* AlBN2 in #21, biaxially strained by +3% in the (110) plane ({100} in cubic notation): r2SCAN meta-GGA calculated widest gap near the Fermi level 2.907 eV, calculated gap between filled and empty levels 2.907 eV
* BaAgBiS3(100) slab in #11, 8.2 Å thick: HSE12 calculated band gap 1.14 eV